DFT results

crystal; space group; theory; lowest optical phonon at the zone centre (negative if imaginary) [cm⁻¹]
scandium yttrium nitride (ScYN2); P4/mmm; DFT-PBEsol; -128.1